Calculated properties

Ir3Rh (Pm-3m), (1 1 1) facet, 17.6 Å slab / r²SCAN+SOC (remark: doubtful) / electronic DOS in a window of about ±0.2 eV centered on the Fermi energy 1.019 states/eV per atom
Mg2Cd5STe6 (Cm), V_Te× (site 1 of 6), cell size N_atoms = 28 / SG4 / theoretical largest spacing between adjacent energy levels near the Fermi level 1.097 eV / theoretical highest occupied to lowest unoccupied eigenvalue gap 1.097 eV